Computed values

Na₂Ba₄C₁₂H₇ [P3̄m1], (0001) slab
functional: r2SCAN+rVV10
work function: 1.55 eV

B₂C₂Mg [Pbcn], (100) slab
functional: PBEsol
work function: 2.74 eV

Cu₂Ni₉V₃ [Cmmm], (171) slab
functional: r2SCAN
work function: 4.95 eV

LaPtIn2 [Cmcm], (130) surface
functional: r2SCAN
work function: 3.56 eV

CSbTh₂ [R3̄m], (101̄4) slab
functional: r2SCAN+rVV10
work function: 3.30 eV

C₁₄Ta₁₅ [Immm], (001) slab
functional: r2SCAN
work function: 3.38 eV

HfN₃Ti₂ [C2/m], (131) slab
functional: r2SCAN
work function: 2.46 eV

LaPdSe [P6₃/mmc], (101̄4) slab
functional: PBEsol
work function: 2.99 eV